r2SCAN+rVV10 predicts that AgBTeSe (I212121) has an electron effective mass of 0.23 m_e.

HSE06 hybrid DFT gives NaLiZnPbSe4 (Pc) an electron effective mass of 0.30 m_e.

DFT (PBEsol) gives CaGaH5 (F-43m) an electron effective mass of 0.37 m_e.

LDA+SOC predicts that Fr2NaH3 (I4/mmm) has an electron effective mass of 0.54 m_e.

r2SCAN meta-GGA predicts that FrRb2Ag3As2 (R-3m) has an electron effective mass of 0.31 m_e.

DFT (PBEsol) gives YAuO2 (R-3m) an electron effective mass of 0.38 m_e.

DFT (PBEsol) predicts that Cs2Cd3Zr2S8 (P-1) (remark: doubtful) has an electron effective mass of 0.67 m_e.

rMS-RPBEl predicts that MgCdZn2S4 (I-42m) has an electron effective mass of 0.21 m_e.

r2SCAN meta-GGA predicts that TlHCl (I4/mmm) has an electron effective mass of 0.63 m_e.

r2SCAN meta-GGA predicts that pseudocubic Si3P4 (P-43m) has an electron effective mass of 0.38 m_e.

WC predicts that Rb2NaKH4 (Cmmm) has an electron effective mass of 0.50 m_e.

r2SCAN meta-GGA gives rock-salt NaBr (Fm-3m) (uniaxial strain ε = +2% along [110]) an electron effective mass of 0.33 m_e.

MS0 gives SrCuAgGeS3Se (P1) an electron effective mass of 0.86 m_e.

AK13 predicts that ordered In0.8Al0.2As (I-4) has an electron effective mass of 0.08 m_e.

r2SCAN meta-GGA gives Ba2CdO3 (Immm) an electron effective mass of 0.38 m_e.

DFT-LDA gives PbCdTe2 (Pmc21) an electron effective mass of 0.40 m_e.

HLE16 predicts that In2Si2S3O3 (P1) (remark: doubtful) has an electron effective mass of 0.49 m_e.

SOGGA11 predicts that Ca6STeSe4 (C2/m) (remark: doubtful) has an electron effective mass of 0.37 m_e.

r2SCAN meta-GGA gives MgZn4S4Te (R3m) an electron effective mass of 0.19 m_e.

DFT (PBEsol) predicts that RbSc2Cl7 (Cmmm) has an electron effective mass of 1.26 m_e.

r2SCAN meta-GGA predicts that MgCd3STe3 (Amm2) has an electron effective mass of 0.13 m_e.

r2SCAN meta-GGA predicts that NaYIn2Cl6 (R3) has an electron effective mass of 0.87 m_e.

HSE06 hybrid DFT predicts that Li3Ag2AuF6 (C2/m) has an electron effective mass of 1.25 m_e.

r2SCAN meta-GGA predicts that Li2BaSbP (I4mm) (remark: doubtful: the gap is so narrow that the bands may be inverted) has an electron effective mass of 0.40 m_e.